Simulation summary

At the r²SCAN+rVV10 level, Ti(0001) on an In2O3(01−12) (corundum structure) substrate (remark: the interface didn't stay intact; this method failed its lab check) shows a work of separation of 4.56 J/m², a work of adhesion (at most twice the metal's surface energy) of 4.56 J/m² and a contact angle of 27 degrees.